Computed values

r²SCAN+D3(BJ)+SOC predicts that an ultrathin sheet of Bi2SSeTe (No. 160) (layer number N = 1) (remark: doubtful: it includes the strain energy of another functional's geometry) has an enthalpy of formation of -0.2 eV per atom.
r2SCAN predicts that ZnSnSb2 (No. 122) (remark: doubtful: it includes the strain energy of another functional's geometry) has an enthalpy of formation of -0.1 eV per atom.